Computed values

Q: What does harmonic transition-state theory on r2SCAN+rVV10//rev-vdW-DF2 give for the reaction SiHCl3* → SiCl3* + H* on Ru/Si-terminated CsCl-type RuSi(110) precovered with 2.1 tmm per nm² (0.97 nm² cell, tmm: trimethylenemethane) (remark: the same calculation in rev-vdW-DF2 missed its lab check on clean surfaces' barriers; a lower path may have been missed; any barrier to entering the layer is left out; may be too fast, as any rise to the separated fragments isn't counted)?
A: The log10(s$_{r}$) at 300 °C, with s$_{r}$ the reactive sticking coefficient without blocking by the layer is -0.4.